Ni (space group Fm-3m), Sn on Ni's site next to a vacancy of Ni, in the lowest form on its migration path by DFT-PBEsol (remark: the same calculation in RPBE missed its lab check) -> lowest principal value of the elastic dipole (positive if it expands the crystal) 3.4 eV, middle principal value of the elastic dipole (positive if it expands the crystal) 7.0 eV, highest principal value of the elastic dipole (positive if it expands the crystal) 8.1 eV